{"formula": "gaseous RhFCl", "case": "name: chlorofluororhodium", "xc": "ωB97X-D3(BJ)", "harmonic normal-mode frequency no. 1 of 4 counted from the lowest [cm⁻¹]": 100, "harmonic normal-mode frequency no. 2 of 4 counted from the lowest [cm⁻¹]": 102, "harmonic normal-mode frequency no. 3 of 4 counted from the lowest [cm⁻¹]": 406, "harmonic normal-mode frequency no. 4 of 4 counted from the lowest [cm⁻¹]": 646}
{"formula": "4-atom Ag cluster on θ-TaN(0001) with a full layer of NH in the sites of the next N", "case": "energetically preferred 3D or upright adsorption geometry", "xc": "PBEsol", "remark": "an idealized termination", "min. d(Ag–Ag), intracluster [Å]": 2.60, "d_min to surface H [Å]": 2.20, "total Bader charge of the cluster [e]": -0.02, "net spin magnetization of the cluster by Hirshfeld partitioning [μ_B]": 0.0, "adhesion energy of the cluster to the support, without cluster relaxation energy (positive = attractive) [eV]": 1.04}
{"formula": "α-quartz SiO₂", "case": "Se(O), overall spin moment 2 μB when the defect charge is +2, 1 μB when it is +1, metastable arrangement when it is +2", "xc": "HSE06", "remark": "from an extrapolated curve; such values missed their lab check", "Franck–Condon shift d_FC in charge state +2, from the geometry of charge state +1 [eV]": 2.19}
{"formula": "gaseous MgMe2⁻", "case": "doublet, anion of: dimethylmagnesium", "xc": "ωB97X-D3(BJ)", "remark": "the ion is at best metastable", "r(Mg-C) (center to ligand) [Å]": 2.144, "C-Mg-C bond angle [°]": 128}
{"formula": "Ir(111)-(2×2)-O (θ = 1/4, fcc sites)", "case": "I atom (in HfI3; bonded to Hf, and to Ir of the surface; one of 2 alike) of reacted HfI4 (split into HfI3 (on Ir and O) and I (on Ir)), at a coverage of 0.98/nm²", "xc": "r²SCAN on r²SCAN+rVV10 geometries", "remark": "other products may be lower", "Q_Bader of I (ground state) [e]": -0.23, "Q_Bader of I (final state, incl. core-hole charge) [e]": 0.11, "Bader electrons gained by the adsorbate upon core-hole creation (overestimates the charge transfer)": 0.75, "initial-state I 3d5/2 CLS range over like atoms (max − min) [eV]": 0.12}
{"formula": "aluminum at the Σ13 (31-40)[0001] symmetric tilt boundary of hexagonal close-packed Ru", "case": "one segregated atom for every 0.83 nm² of boundary", "xc": "r2SCAN", "remark": "not checked against measurements; the host has moments that may be an artifact", "surface segregation energy from a substitutional site in bulk Ru, solute at its most stable site on either fracture surface (negative if bound) [eV]": -1.44}
{"formula": "HfCl₄ adsorbed on silicon (100)-(2×1) terminated with one H per dimer atom", "case": "non-dissociative adsorption, θ = 0.85 nm⁻²", "xc": "r²SCAN+rVV10", "remark": "not checked against measurements", "electronic adsorption energy ΔE_ads, exothermic negative [eV]": -0.46}
{"formula": "wurtzite GaN", "case": "Si(Ga)-V(N), overall spin moment 1 μB when the defect charge is +3, 0 μB when it is +2, metastable arrangement when it is +2", "xc": "DD-r²SCAN", "remark": "one charge is never the lowest (negative U); the pair isn't bound at some charges; such values missed their lab check", "Franck–Condon shift d_FC in charge state +3, from the geometry of charge state +2 [eV]": 0.93, "S_HR in charge state +3, from the geometry of charge state +2": 37, "effective phonon frequency ħΩ for charge state +3 in the +3/+2 configuration coordinate diagram [meV]": 22, "Franck–Condon shift d_FC in charge state +2, from the geometry of charge state +3 [eV]": 1.02, "S_HR in charge state +2, from the geometry of charge state +3": 37, "effective phonon frequency ħΩ for charge state +2 in the +3/+2 configuration coordinate diagram [meV]": 25}
{"formula": "gaseous Pt(MeCp)Me2", "case": "name: dimethyl(methylcyclopentadienyl)platinum", "xc": "binary-encounter-Bethe (BEB) theory on Hartree-Fock orbitals with an ωB97M-V threshold", "remark": "not checked against measurements; Hartree-Fock's electronic state may differ from DFT's", "total electron-impact ionization cross section Q_ion(8 eV) [Å²]": 0.134, "total electron-impact ionization cross section Q_ion(10 eV) [Å²]": 0.642, "total electron-impact ionization cross section Q_ion(12 eV) [Å²]": 1.69, "total electron-impact ionization cross section Q_ion(15 eV) [Å²]": 3.90, "total electron-impact ionization cross section Q_ion(20 eV) [Å²]": 9.20, "total electron-impact ionization cross section Q_ion(30 eV) [Å²]": 17.0}
{"formula": "H₁₂Si₁₀₈ model of a-Si:H with 10% H", "case": "reaction Si-H + HF → Si-F + H2 of one molecule with one Si-H bond, at one 1.5 Å bond picked for a low product, with the attacked Si bonded to 1 H and 3 Si, and the leaving H to 1 Si", "xc": "transition-state theory on r²SCAN+rVV10", "remark": "not checked against measurements; a learned potential made the glass; some cells of the glass have a lower form; no tunnelling or back reaction", "log₁₀ of the pseudo-first-order rate constant per bond in s⁻¹, in equilibrium with gas at 1 bar and 400 °C": -1.7, "log₁₀ of the pseudo-first-order rate constant per bond in s⁻¹, in equilibrium with gas at 1 bar and 900 °C": 1.8}
{"formula": "amorphous HfO₂ bearing 6.7 OH groups per square nanometer", "case": "C atom (in C6H18HfN3; bonded to 3 H and N; one of 6 alike) of the adsorbed product of the step O-H* + Hf(NMe2)4 → O-Hf(NMe2)3* + HNMe2, at a coverage of 0.84/nm²", "xc": "PBEsol ΔSCF on r²SCAN+rVV10 geometries", "remark": "its lab check passed, but had no case like this; one small patch, and a learned potential made the glass; the product may have lower forms", "C 1s binding energy (referenced to the vacuum level of the adsorbate-free surface, calibrated to one measured line) [eV]": 290.16}
{"formula": "bare Mo(110) substrate", "case": "ordered monolayer of the phosphonic acid C10H6F17O3P (R-PO(OH)2 → RPO3* + H2, R = 1H,1H,2H,2H-perfluorodecyl), areal density 2.38 nm⁻², 1-molecule supercell", "xc": "rev-vdW-DF2", "number of gauche defects in the tails [per cell]": 0, "mean number of surface anchoring bonds [per molecule]": 5, "bond length ⟨r(O_mol–Mo_surf)⟩ [Å]": 2.24}
{"formula": "InGaZnO₄ in a low-density amorphous state at 5.53 g/cm³", "case": "O atom (bonded to 2 In and 2 Ga; 3.26 Å from the defect) at interstitial H (charge +1; as a hydroxyl; nearest metals Zn at 2.4 Å, Zn at 2.4 Å, Zn at 2.4 Å, Ga at 2.4 Å and In at 2.7 Å)", "xc": "r2SCAN", "remark": "such values missed their lab check; a learned potential made the glass", "¹⁷O quadrupolar coupling constant C_Q [MHz]": 3.26, "EFG tensor asymmetry": 0.24}
{"formula": "an O vacancy in amorphous In-Zn oxide (In:Zn = 1:3)", "case": "mean over samples", "xc": "HSE06 (relaxed in HSE06)", "remark": "a learned potential made the glass; not checked against measurements", "long-range E_m from the lowest-energy site in the +2 charge state [eV]": 1.35}
{"formula": "unsupported (011) nanosheet comprising 8 cationic layers of orthorhombic Pca21-ZrO₂", "case": "clean slab at -3% equibiaxial strain, polar axis along [001], surfaces named for the initial (as-cut) polarization direction", "xc": "r²SCAN on r²SCAN+rVV10 geometries", "remark": "not checked against measurements; the film left that phase as it relaxed, and what it became depends on the search", "(E_slab − N·E_bulk)/(2A), with E_bulk at the same strain as the slab [J/m^2]": 1.191, "excess energy over the strain-free bulk monoclinic polymorph (P21/c) [meV per cation]": 463.5, "vacuum level of the positively polarized surface relative to the negatively polarized surface [eV]": 0.02}
{"formula": "gas-phase formation of WH(O)F₃ and BH₂F from WOF₄ and BH₃ via ligand exchange", "xc": "transition-state theory with Eckart tunneling on PBE0-D3(BJ)//ωB97X-D3(BJ)", "remark": "not checked against measurements; in ωB97M-V at 300 °C it's limited by collisions, so only an upper bound; overstated, as the saddle lies below the reactants; a second search found a slower path, over a saddle", "decadic logarithm of the reaction rate constant in cm³ per molecule per second at 100 °C in the high-pressure limit": -9.3, "decadic logarithm of the reaction rate constant in cm³ per molecule per second at 200 °C in the high-pressure limit": -9.4, "decadic logarithm of the reaction rate constant in cm³ per molecule per second at 300 °C in the high-pressure limit": -9.6, "decadic logarithm of the reaction rate constant in cm³ per molecule per second at 400 °C in the high-pressure limit": -9.9}
{"formula": "gas-phase reaction SnBr → Sn + Br", "xc": "ωB97M-V//PBE0-D3(BJ)", "remark": "spin-orbit coupling is treated only roughly", "bond dissociation energy at 298 K (as an enthalpy) [kJ/mol]": 303.9, "Gibbs free energy of reaction at 298 K and 1 bar [kJ/mol]": 280, "Gibbs free energy of reaction at 500 K and 1 bar [kJ/mol]": 264, "Gibbs free energy of reaction at 700 K and 1 bar [kJ/mol]": 247}
{"formula": "Te-I", "case": "Sn(Te), Δμ_i = 0 for all elements, relative to the elemental phases", "xc": "r²SCAN+rVV10 with HSE06 band edges", "remark": "an unsure finite-size correction; not checked against measurements", "defect formation energy with E_F halfway between the VBM and CBM [eV]": 0.26, "equilibrium charge state for a mid-gap Fermi level [e]": -2}
{"formula": "gaseous SnCl2Br⁺", "case": "singlet, cation of: bromodichlorotin", "xc": "ωB97X-D3(BJ)", "zero-point vibrational energy (ZPVE) [eV]": 0.094}
{"formula": "the gas-phase dissociative ionization e⁻ + Rh(hfac) → Rh⁺ + hfac + 2 e⁻", "case": "hfac: hexafluoroacetylacetonato", "xc": "r²SCAN-D4//ωB97X-D3(BJ)", "remark": "not checked against measurements; a ground state's spin is unsure; an atom's spin-orbit lowering may be too small", "minimum energy thermochemically required for the reaction at 0 K [eV]": 11.48}
{"formula": "L21 AgAuZn₂", "case": "crystal structure from r2SCAN", "xc": "r²SCAN with spin–orbit coupling + Boltzmann transport with a constant relaxation time", "remark": "the same calculation in r2SCAN missed its lab check on Hall coefficients for a constant mean free path", "low-field ordinary Hall constant at 295 K (positive if hole-like) [×10⁻¹⁰ m³/C]": 0.418}
{"formula": "near-interfacial V_O defect containing 2 added H atoms, a-HfO₂ on a-In₂O₃", "case": "depth in a-HfO₂ = 5.4 Å, relative to interface 1", "xc": "r2SCAN", "remark": "one site in one model; a nearby site is lower; a lower state of another sort isn't counted; a lower structure may be missing; the passivant doesn't stay bonded at the defect; not checked against measurements", "binding energy of 2 H atoms relative to separate interstitials 5.4 Å into amorphous HfO₂ (positive if bound), Fermi level at the amorphous In₂O₃ valence-band edge [eV]": -0.06, "E_b (positive = bound) vs. 2 isolated interstitial H atoms 5.4 Å into a-HfO₂, E_F at midgap of a-In₂O₃ [eV]": -0.06, "binding energy relative to 2 separated H interstitials 5.4 Å deep in amorphous HfO₂ (positive for binding), with the Fermi level at the a-In₂O₃ CBM [eV]": -0.06}
{"formula": "adsorbed SiOC(CH₃)(CHC(CH₃)(O)) on Pt(111)", "xc": "optB88-vdW//rev-vdW-DF2", "remark": "the same calculation in rev-vdW-DF2 missed its lab check; some starts fell apart, so it may be short-lived", "E_f (vs. CH₄(g), H₂O(g), SiH₄(g), H₂(g)) [eV]": 2.28}
{"formula": "In-Ga-Zn oxide (amorphous, 1:3:2 metal atomic ratio)", "case": "Ga atom (with a share of the trapped electrons; neighbours O at 1.83, 1.86 and 1.92 Å; nearest metal Ga at 2.40 Å; 1.61 Å from the defect) at an O vacancy holding one H (charge -1; as H on metal; the missing O was bonded to 3 Ga; nearest metals Ga at 1.6 Å, Ga at 1.8 Å, Ga at 2.1 Å, Ga at 3.4 Å and Ga at 3.6 Å)", "xc": "HSE06 on r²SCAN geometries", "remark": "such values missed their lab check; a learned potential made the glass; metals trap two of the electrons, and in HSE06 such forms are almost never as stable as charge +1", "⁷¹Ga quadrupole coupling C_Q (eQV_zz/h) [MHz]": -25.5, "EFG tensor asymmetry": 0.62}
{"formula": "gaseous GaOI", "case": "name: iodooxogallium", "xc": "r²SCAN-D4//ωB97X-D3(BJ)", "remark": "not checked against measurements; probably a little low, as the bonds to iodine come out too short", "EA_vert [eV]": 0.93, "vertical photodetachment energy of the anion [eV]": 2.92}
{"formula": "β-Si3N4(0001) with 6.0 NH2 and 6.0 NH per nm²", "case": "band of the bend of NH bonded to two Si (the lower in wavenumber of 2 such; one mode per cell) at the reacting site before the step N-H* + SiMe3Cl → N-SiMe2Cl* + CH4, 1.5 nm² cell", "xc": "r²SCAN+rVV10", "remark": "less sure, as it couples to atoms that were held", "participation of the named motion in the band [%]": 80}
{"formula": "polar o-HfO₂ with 25% of the cations replaced by Zr", "case": "zero stress, single Hf₂₄Zr₈O₆₄ SQS, single domain, axis 1 ∥ long axis, axis 3 ∥ P (fluorite reference)", "xc": "r²SCAN+rVV10", "clamped-ion term e33^(0) [C/m2]": 0.63, "ion-relaxation contribution to e33 [C/m2]": -2.09, "clamped-ion elastic constant C33 [GPa]": 447}
{"formula": "gaseous LaFCl2⁺", "case": "doublet, cation of: dichlorofluorolanthanum", "xc": "ωB97X-D3(BJ)", "La–F separation [Å]": 2.058, "r(La-Cl) (center to ligand) [Å]": 2.670, "Cl-La-Cl bond angle [°]": 59, "Cl-La-F bond angle [°]": 112}
{"formula": "wet-etch step in which aqueous H₂F₃⁻ breaks the Si-O bond of the SiO₂ cluster model Si(OSiH₃)₃-OH", "case": "associative pathway, 3 additional explicit waters, etchant concentration 1 mol/L", "xc": "r²SCAN-D4/SMD//B3LYP-D4", "remark": "this method missed its lab check; the change with temperature is unreliable", "log₁₀(k_TST/s⁻¹) per bond (80 °C, [etchant] = 1 M)": 4.2}
{"formula": "conversion of HF and SiH(GeH₃)₂(SiH₃) to SiHF(GeH₃)₂ and SiH₄ in an aqueous medium", "case": "purely implicit solvation in pure water, undissociated molecules at 1 M", "xc": "ωB97M-V/SMD//B3LYP-D4", "remark": "checked against only a few measurements; the continuum hydrates HF too weakly", "G(products) − G(reactants) at 25 °C [kJ/mol]": -96.5, "ΔE_elec of reaction [kJ/mol]": -87.6}
{"formula": "GaAl7N8", "sg": "Cm", "case": "Sb on Al's site, an ordered alloy, on the 4b site with 4 N neighbours at a mean 1.89 Å", "xc": "DD-RSH-CAM", "remark": "a further charge may be stable", "highest thermodynamically stable charge state [e]": 2, "lowest thermodynamically stable charge state [e]": -2}
{"formula": "cubic C", "sg": "Fd-3m", "case": "mode I cleavage on (100), cleaved between atomic layers spaced 0.89 Å apart", "xc": "r2SCAN", "largest site magnetic moment with the two halves pulled rigidly apart by 1.9 Å [μ_B]": 0.23, "largest site magnetic moment with the two halves pulled rigidly apart by 2.6 Å [μ_B]": 0.21, "largest site magnetic moment with the two halves pulled rigidly apart by 3.6 Å [μ_B]": 0.22, "maximum atomic moment m_max in the large-separation limit of rigid cleavage [μ_B]": 0.22}